| Crystal | Space group | Case | Method | Remark | Result |
|---|---|---|---|---|---|
| WMoTeS3 | - | 2D form | HSE06 | doubtful | electron affinity 5.6 eV |
| ZrHfGe2Si2 | C2 | - | vdW-DF-C09 | - | density of states within about 0.4 eV of the Fermi level 0.337 states/eV per atom |
| ThTc2Si2 | I4/mmm | neutral antisite Si on the Tc sublattice, biaxial ε_∥ = +1.6%, (001) plane in the ordered lattice's basis, cell size 25 atoms, μ_i at pure-element values | MACE-MPA-0 (machine-learned potential) | - | formation energy 0.7 eV |
| Al2PAs | R3m | neutral Al-on-As antisite, under +1.2% of biaxial strain in the (0001) plane ({111} on the underlying cubic axes), 28-atom cell | PBEsol | - | net spin moment of the cell 2 μB; largest spin moment on one atom 0.210 μB |
| In5AlAs6 | Cm | neutral antisite As on the In sublattice (site 1 of 5), 36-atom supercell | PBEsol | - | mean outward shift of the defect site's first shell of neighbours -0.026 Å; largest shift of a host atom 0.034 Å |
| Pb3SnS4 | P4/mmm | Bi replacing S (next to 2 Pb and 4 Sn), Bi doping level: 25% | r²SCAN | - | lattice constant a 4.261 Å; lattice constant c 12.33 Å; mean distance from the doped site to its 6 nearest neighbours 3.085 Å; change in volume per atom 6.814 % |
| InAlO3 | R3c | - | PBE | - | lattice constant a 5.199 Å; lattice constant c 13.52 Å; density 5.977 g/cm³; mean distance to the nearest neighbour 1.951 Å; shortest distance between two atoms 1.906 Å |
| ordered Nb0.5Ta0.5C | P4/mmm | - | PBE | - | volume 11 Å³ per atom |